| formula | space group | system | method | remark | result |
|---|---|---|---|---|---|
| In2BaO4 | P2_1/m | +0.8% biaxial strain in the (100) plane | SevenNet-0 (machine-learned potential) | - | energy difference ΔE with respect to the unstrained lattice 1.098 meV atom⁻¹; avg. in-plane stress (+ = tension) 1.327 GPa |
| Bi2Si3O9 | P6_3/m | -1.2% uniaxial strain along [1-100] | PET-OMAD-S (machine-learned potential) | - | energy difference ΔE with respect to the unstrained lattice 0.717 meV atom⁻¹; uniaxial stress σ (positive in tension) -1.399 GPa |
| Cu6Pd2AuPt3 | I4mm | +3% biaxial strain in the (100) plane | PET-OMat-S (machine-learned potential) | - | energy difference ΔE with respect to the unstrained lattice 12.37 meV atom⁻¹; avg. in-plane stress (+ = tension) 4.341 GPa |
| Ca3SiO | Imma | +0.5% uniaxial strain along [010] | r²SCAN | - | energy difference ΔE with respect to the unstrained lattice 0.164 meV atom⁻¹; uniaxial stress σ (positive in tension) 0.613 GPa |
| 4H-Ge | - | +3% shear strain between [0001] and [11-20] | Tersoff (force field) | - | energy difference ΔE with respect to the unstrained lattice 3.394 meV atom⁻¹; shear stress σ_s 1.595 GPa |
| Cr3Ge | Fm-3m | +1% biaxial strain in the (111) plane | PET-OMat-S (machine-learned potential) | - | energy difference ΔE with respect to the unstrained lattice 2.170 meV atom⁻¹; avg. in-plane stress (+ = tension) 2.749 GPa |
| PdKF6 | R-3m | -2.4% uniaxial strain along [1-100] | MACE-MPA-0 (machine-learned potential) | - | energy difference ΔE with respect to the unstrained lattice 0.194 meV atom⁻¹; uniaxial stress σ (positive in tension) -0.158 GPa |
| AlCu4 | P2_13 | -1% biaxial strain in the (110) plane | GGA-PBEsol | - | energy difference ΔE with respect to the unstrained lattice 1.860 meV atom⁻¹; avg. in-plane stress (+ = tension) -2.340 GPa |
| HP1-SiS2 | P21/c | +3.6% shear strain between [010] and [100] | PET-OMat-S+D3(BJ) (machine-learned potential) | - | energy difference ΔE with respect to the unstrained lattice 0.957 meV atom⁻¹; shear stress σ_s 0.373 GPa |
| SnZrHf4N8 | Amm2 | -1.2% uniaxial strain along [010] | r²SCAN | - | energy difference ΔE with respect to the unstrained lattice 3.155 meV atom⁻¹; uniaxial stress σ (positive in tension) -6.881 GPa |
| 3C-SiC | F-43m | -1% biaxial strain in the (111) plane | MEAM (force field) | - | energy difference ΔE with respect to the unstrained lattice 2.991 meV atom⁻¹; avg. in-plane stress (+ = tension) -4.678 GPa |
| Te | P3121 | +5.4% shear strain between [11-20] and [1-100] | r²SCAN | - | energy difference ΔE with respect to the unstrained lattice 2.537 meV atom⁻¹; shear stress σ_s 0.409 GPa |
| Au2KCsCl8 | C2 | +3% shear strain between [010] and [001] | GGA-PBEsol | - | energy difference ΔE with respect to the unstrained lattice 0.537 meV atom⁻¹; shear stress σ_s 0.196 GPa |
| Al4As3Sb | R3m | -2% uniaxial strain along [0001] | PET-OMat-S (machine-learned potential) | - | energy difference ΔE with respect to the unstrained lattice 3.680 meV atom⁻¹; uniaxial stress σ (positive in tension) -2.312 GPa |
| AlLaF6 | Fm-3m | -2% uniaxial strain along [110] | rSCAN | - | energy difference ΔE with respect to the unstrained lattice 1.060 meV atom⁻¹; uniaxial stress σ (positive in tension) -0.869 GPa |
| SnIn2S | I-42d | +4.5% biaxial strain in the (001) plane | GGA-PBEsol | - | energy difference ΔE with respect to the unstrained lattice 16.10 meV atom⁻¹; avg. in-plane stress (+ = tension) 1.807 GPa |
| Zn4CdSe3Te2 | Cm | +1.6% biaxial strain in the (001) plane | r²SCAN | - | energy difference ΔE with respect to the unstrained lattice 3.297 meV atom⁻¹; avg. in-plane stress (+ = tension) 1.249 GPa |
| monoclinic WO3 | P2_1/c | +1.5% biaxial strain in the (010) plane | GGA-PBEsol | - | energy difference ΔE with respect to the unstrained lattice 3.167 meV atom⁻¹; avg. in-plane stress (+ = tension) 2.422 GPa |
| Rh4Sb4SeS3 | R3 | +1.5% biaxial strain in the (0001) plane | SevenNet-l3i5 (machine-learned potential) | - | energy difference ΔE with respect to the unstrained lattice 3.586 meV atom⁻¹; avg. in-plane stress (+ = tension) 2.006 GPa |
| Co2Zr8N | C2/m | +2.4% uniaxial strain along [010], other dimensions held | GGA-PBEsol | - | energy difference ΔE with respect to the unstrained lattice 6.747 meV atom⁻¹; uniaxial stress σ (positive in tension) 4.999 GPa |
| Pt2Sn3 | P21/m | +1.5% biaxial strain in the (010) plane | CHGNet 0.3.0 (machine-learned potential) | - | energy difference ΔE with respect to the unstrained lattice 0.520 meV atom⁻¹; avg. in-plane stress (+ = tension) 0.279 GPa |
| SnZnY | P6_3/mmc | +1% biaxial strain in the (0001) plane | r2SCAN+D3(BJ) | doubtful | energy difference ΔE with respect to the unstrained lattice 1.943 meV atom⁻¹ |
| InAlPAs | Pmm2 | -1.5% uniaxial strain along [001] | GGA-PBEsol | - | energy difference ΔE with respect to the unstrained lattice 1.007 meV atom⁻¹; uniaxial stress σ (positive in tension) -0.873 GPa |
| A15 RhCr3 | - | -1% biaxial strain in the (001) plane | SevenNet-l3i5 (machine-learned potential) | - | energy difference ΔE with respect to the unstrained lattice 3.679 meV atom⁻¹; avg. in-plane stress (+ = tension) -4.879 GPa |
| ZrSe3 | P2_1/m | +1.6% uniaxial strain along [001] | r2SCAN+D3(BJ) | - | energy difference ΔE with respect to the unstrained lattice 0.677 meV atom⁻¹; uniaxial stress σ (positive in tension) 0.607 GPa |
| UK2O4 | I4/mmm | +2% biaxial strain in the (100) plane | MACE-MPA-0 (machine-learned potential) | - | energy difference ΔE with respect to the unstrained lattice 5.503 meV atom⁻¹; avg. in-plane stress (+ = tension) 2.244 GPa |
| Ag3Pt | Pm-3m | +1.2% shear strain between [001] and [110] | MACE-MPA-0 (machine-learned potential) | - | energy difference ΔE with respect to the unstrained lattice 0.429 meV atom⁻¹; shear stress σ_s 0.664 GPa |
| CdRb2GeSe4 | I-4 | +1.5% shear strain between [100] and [001] | PET-OMAD-S (machine-learned potential) | - | energy difference ΔE with respect to the unstrained lattice 0.147 meV atom⁻¹; shear stress σ_s 0.108 GPa |
| SnCa6SiO2 | P4/mmm | +2.4% biaxial strain in the (110) plane, other dimensions held | SOGGA11 | - | energy difference ΔE with respect to the unstrained lattice 7.141 meV atom⁻¹; avg. in-plane stress (+ = tension) 2.292 GPa |
| ScTe2 | Immm | +1% uniaxial strain along [010] | SevenNet-l3i5 (machine-learned potential) | - | energy difference ΔE with respect to the unstrained lattice 0.891 meV atom⁻¹; uniaxial stress σ (positive in tension) 1.023 GPa |
| ZrSnS2Se2 | Cm | +3% biaxial strain in the (010) plane, other dimensions held | r²SCAN | - | energy difference ΔE with respect to the unstrained lattice 12.19 meV atom⁻¹; avg. in-plane stress (+ = tension) 2.418 GPa |
| Mn4MoTi | F-43m | +1.6% biaxial strain in the (001) plane | MACE-MPA-0 (machine-learned potential) | - | energy difference ΔE with respect to the unstrained lattice 4.591 meV atom⁻¹; avg. in-plane stress (+ = tension) 3.610 GPa |